Calculated properties

## gaseous SiF(SH), name: fluoro(sulfanyl)silicon
PBE0-D3(BJ)//ωB97X-D3(BJ) results
remark: not checked against measurements
vertical ionization energy: 9.55 eV
adiabatic ionization energy: 9.26 eV
vertical electron affinity: 0.42 eV
adiabatic electron affinity: 0.73 eV
anion vertical detachment energy: 1.27 eV

## B3 aluminum arsenide, B interstitial (Bᵢ), charge +1, no free-carrier scattering, 1e20 defects/cm³
HSE06 (partly with r²SCAN force constants) + T-matrix and Boltzmann transport results
remark: the same calculation in r2SCAN missed its lab check on dopants that give free carriers; the defect's scattering is probably a little low; from a small supercell, whose images affect the defect strongly
lattice thermal conductivity at 300 K (free paths limited by boundaries to 20 nm): 6.78 W/(m K)
lattice thermal conductivity at 300 K (free paths limited by boundaries to 100 nm): 13.5 W/(m K)
lattice thermal conductivity at 300 K (free paths limited by boundaries to 1000 nm): 21.9 W/(m K)

## pair of neutral N and Ag atoms in vacuum, lowest electronic state found, relative to the separate atoms
scalar-relativistic LDA results
remark: not checked against measurements
interaction energy (1 Å apart): 41.56 eV
interaction energy (1.1 Å apart): 24.53 eV
interaction energy (1.2 Å apart): 13.92 eV
interaction energy (1.3 Å apart): 7.280 eV
interaction energy (1.4 Å apart): 3.158 eV
interaction energy (1.5 Å apart): 0.653 eV

## H-terminated Si(001)-(2×1), gain peak (mostly the Si-H stretch of SiH bonded to two Si) in the infrared difference spectrum (after less before, reacting groups only, field normal to the surface, 20 cm-1 line width) of the step H* + H* → H2(g) (with both atoms from the first of two neighbouring top atoms that aren't dimerised (SiH-H and SiH-H); each site atom also has an outer H), 2.4 nm² cell
r²SCAN+rVV10 results
remark: the product may have lower forms
harmonic wavenumber: 2171 cm-1

## the reaction CH3N(CH2)CH2O* + O* → CH3N(CH2)CHO* + OH* on Cu(111)
harmonic transition-state theory on r²SCAN+rVV10//rev-vdW-DF2 results
remark: the same calculation in rev-vdW-DF2 missed its lab check on barriers
log10 of the forward rate constant in s⁻¹ (200 °C, per site at unit coverages): 7.2
log10 of the forward rate constant in s⁻¹ (300 °C, per site at unit coverages): 8.3
log10 of the forward rate constant in s⁻¹ (400 °C, per site at unit coverages): 9.0
log10 of the backward rate constant in s⁻¹ (300 °C, per site at unit coverages): 0.9

## reaction of S(O)₂(OH)(OOH) with SiH₂(SiH₃)₂ in water to give H₂SO₄ and SiH₂(SiH₃)(OSiH₃), undissociated molecules at 1 mol/L in pure water, no explicit solvent
PBE0-D3(BJ)/SMD//B3LYP-D4 results
remark: checked against only a few measurements
Gibbs energy of reaction at 25 °C: -485.3 kJ/mol

## zinc-blende Ge₀.₅Si₀.₅, W on the Si site (W_Si), with the pure elements as reservoirs
r²SCAN with HSE06 band edges results
remark: not checked against measurements
formation energy with Fermi level in mid gap: 3.60 eV
most stable charge with Fermi level in mid gap: 0.00 e

## IGZO (InGaZnO₄) in P2/m, Si on the Ga site neighboring a native O interstitial (Si_Ga–Oᵢ), Ga and Zn ordered in rows, charge +1, on the O site with 1 Ga at 1.94 Å and 3 In at 2.21 to 2.23 Å
DFT-r2SCAN results
remark: such values missed their lab check
initial-state O 1s binding-energy shift from the perfect crystal (one atom 0.9 Å from the defect's centre): 2.02 eV
initial-state O 1s binding-energy shift from the perfect crystal (one atom 1.8 Å from the defect's centre): 0.71 eV
initial-state O 1s binding-energy shift from the perfect crystal (one atom 1.9 Å from the defect's centre): 1.56 eV
initial-state O 1s binding-energy shift from the perfect crystal (mean over 2 atoms 2.0 Å from the defect's centre): 0.63 eV
initial-state O 1s binding-energy shift from the perfect crystal (one atom 2.7 Å from the defect's centre): 0.92 eV
initial-state O 1s binding-energy shift from the perfect crystal (mean over 2 atoms 3.4 Å from the defect's centre): 0.26 eV

## beta-Si3N4 in P63/m, interstitial H, charge -1, no free-carrier scattering, 1e20 defects/cm³, averaged over directions
r²SCAN + T-matrix and Boltzmann transport results
remark: this method missed its lab check on dopants that give free carriers; the defect's scattering is probably a little low; this method makes the pure crystal's conductivity far too high
lattice thermal conductivity at 300 K (free paths limited by boundaries to 20 nm): 20.8 W/(m K)
lattice thermal conductivity at 300 K (free paths limited by boundaries to 100 nm): 47.0 W/(m K)
lattice thermal conductivity at 300 K (free paths limited by boundaries to 1000 nm): 93.8 W/(m K)

## sinoite (disilicon dinitride oxide), Ni on the Si site (Ni_Si), in its lowest form at each charge
DFT-HSE06 results
remark: not checked against measurements
relaxation volume (charge -1, Fermi level at the valence band top): 9.0 Å³
relaxation volume (charge -1, Fermi level at the conduction band bottom): -0.2 Å³

## amorphous mixed oxide of indium, gallium and zinc in the atomic proportions 2:1:1, In atom (bonded to 5 O and 1 H; to 5 O without the defect; 1.78 Å from the defect) at an O vacancy holding one H (charge -1; as H on metal; the missing O was bonded to 1 In, 1 Ga and 2 Zn; nearest metals In at 1.8 Å, Zn at 2.0 Å, Zn at 2.3 Å, Ga at 2.7 Å and Ga at 3.5 Å)
DFT-r2SCAN results
remark: not checked against measurements; a learned potential made the glass; it may ionize in a larger cell; metals trap two of the electrons, and in HSE06 such forms are almost never as stable as charge +1; without the cell's charged background, about 0.2 eV higher per unit of positive charge; with the core hole its sign may differ
initial-state In 1s binding-energy shift (relative to its element's mean in the defect-free film): 0.10 eV
initial-state In 1s binding-energy shift (relative to the same atom without the defect): 0.08 eV

## intralayer Se_i in freestanding 1L-WSe₂ (2H, biaxial strain ε = +2%)
rev-vdW-DF2 results
remark: the same atoms are lower as another defect; such values missed their lab check
transition level above valence band (+1/0): 0.45 eV
transition level below conduction band (+1/0): 0.92 eV
transition level relative to the vacuum level (+1/0): -4.96 eV
transition level above valence band (0/-1): 1.54 eV
transition level below conduction band (0/-1): -0.18 eV
transition level relative to the vacuum level (0/-1): -3.86 eV

## intermediate in the aqueous oxidation of the Si-H bond of Si(SiH3)3-H (a cluster model of silicon) by H2O2, 3 further explicit waters, etchant at 1 mol/L, multistep oxidation; at this point: adduct
ωB97M-V/SMD//B3LYP-D4 results
Si-H Wiberg bond order (bond to the leaving group): 0.91
intrinsic atomic orbital charge on the central Si: 0.21 e
intrinsic atomic orbital charge on the leaving H: -0.14 e
Si-O Wiberg bond order (new bond): 0.21

## gas-phase reaction Cu(acac)(CNMe) → Cu(acac) + CNMe, CNMe: methyl isocyanide, acac: acetylacetonato
PBE0-D3(BJ) results
remark: this method missed its lab check
bond dissociation enthalpy at 298 K: 179.2 kJ/mol
reaction entropy at 298 K and 1 bar: 146 J/(mol K)

## activated complex of the gas-phase reaction in which SiH₂Cl₂ silylates AlH(CH₃)₂ to yield Al(SiHCl₂)(CH₃)₂ and H₂, singlet path
ωB97X-D3(BJ) results
magnitude of the imaginary frequency: 1188 cm-1
Al-H distance (additional bond between the two reactants): 1.69 Å
Al-H Mayer bond order (additional bond between the two reactants): 0.29
total Hirshfeld charge on the first reactant's atoms: 0.06 e

## amorphous HfO₂ surface bearing 6.7 OH groups per nm², tetrakis(tert-butoxo)hafnium adsorbed on a full inhibitor layer of (dimethylamino)trimethylsilane (bound by SiMe3(NMe2) + H* → SiC3H9* + C2H7N; 2.5 per nm²), less one molecule per cell,, 1.19 nm² cell, gas at 10 Pa
transition-state theory on ωB97M-V//r²SCAN+rVV10 results
remark: not checked against measurements; crowded by its periodic images; one patch of a glass that a learned potential made; with estimated vibrations
log10 of the equilibrium fractional coverage by the intact molecule, ignoring reactions (250 °C): -4.1

## the reaction Al(Me-amd)(C2H5)* → Al(C2H5)* + Me-amd* on Al-terminated RuAl(100), Me-amd: N,N'-dimethylacetamidinate
rev-vdW-DF2 results
Al-N distance in the transition state (breaking bond): 2.91 Å
magnitude of the transition state's imaginary frequency (rigid slab): 58 cm-1
net Bader charge on the adsorbate in the transition state: -1.32 e
zero-point correction to the forward barrier: 0.01 eV

## wz-CoO(0001) with 5.7 bridging OH nm⁻², as a model of the native oxide on cobalt, reaction [C4H9S]* + Ru(EtCp)2 → EtCp* + [C4H9S]Ru(EtCp) (Ru(EtCp)2 = bis(ethylcyclopentadienyl)ruthenium) at a full inhibitor layer of butanethiol (bound by BuSH + OH* → C4H9S* + H2O; 5.7 per nm²), less one molecule per cell,, 1.40 nm² cell, gas at 10 Pa
transition-state theory on rev-vdW-DF2//r²SCAN+rVV10 results
remark: not checked against measurements; from a constrained structure, not a true saddle; its electronic state is in doubt; the final products' energy is unknown; this method nearly closes the oxide's gap; with estimated vibrations
log10 of the net rate per site in s⁻¹, ignoring competing reactions (150 °C): -71.4
log10 of the net rate per site in s⁻¹, ignoring competing reactions (250 °C): -58.0
log10 of the net rate per site in s⁻¹, ignoring competing reactions (350 °C): -48.8

## α-Al2O3 in R-3c, La on Al's site next to interstitial H, charge +1, C1 symmetry
RPBE at r²SCAN's lattice results
bond length H-O (at the defect): 0.993 Å
distance H···O (to the nearest acceptor that the defect's H faces): 1.767 Å

## bare Ge(100), with buckled dimers (p(2×2)), reaction Hf(NMe2)4 → Hf(NMe2)3* + NMe2* (dissociative adsorption), 1.28 nm² cell
r²SCAN+rVV10 results
zero-point correction to the activation barrier (from the adsorbed state): -0.02 eV
zero-point correction to the transition-state energy (relative to the separated reactants): 0.04 eV
zero-point correction to the adsorption energy before reaction: 0.06 eV
zero-point correction to the reaction energy (from the separated reactants to the product): 0.03 eV

## one K atom on free-standing pristine monolayer 1H-WSe2
r²SCAN+rVV10 results
remark: this method missed its lab check
binding energy (at its deepest site, against the free atom, positive if bound): 1.22 eV
energy relative to the free atom (at the transition state for passing through): 7.32 eV
energy relative to bulk K (at its deepest site): -0.30 eV
energy relative to bulk K (at the transition state for passing through): 8.24 eV

## adsorbate-free Ir(111), I atom (bonded to 3 Ir of the surface) of reacted HI (split into I (on Ir) and H (on Ir)), coverage 0.98 per nm²
PBEsol ΔSCF on r²SCAN+rVV10 geometries results
remark: not checked against measurements; other products may be lower
core-level I 3d5/2 binding-energy shift (relative to I bonded to H in gaseous HI, after adding the adsorbate-free surface's work function): -1.92 eV

## gaseous Co(CO)2(NO)(OH2), name: aquadicarbonyl(nitrosyl)cobalt
ωB97M-V//ωB97X-D3(BJ) results
remark: spin-contaminated
Co 3d share of the extra electron's orbital in the fragmented anion: 82 %
Co 4s share of the extra electron's orbital in the fragmented anion: 10 %
root-mean-square radius of the extra electron's orbital in the fragmented anion: 1.1 Å

## phosphosilicate glass (PSG) with P:Si = 1:8 (Si₃₂P₄O₇₄ model), one N2 molecule, at one cell's lowest site, centred 3.13 Å from the nearest atom of the undisturbed glass, closest contact N to O 3.08 Å, at rest
r²SCAN+rVV10 results
remark: the glass is a bond-switching model
Bader charge of the molecule: -0.01 e
bond length in the molecule: 1.113 Å
largest displacement of an atom of the glass: 0.10 Å
strain energy of the glass: 0.01 eV